First-principles data

revPBE run on SnSiS4 (F-43m) (remark: without LO-TO splitting) finished: maximum zone-center phonon frequency (no LO-TO splitting) = 404 cm-1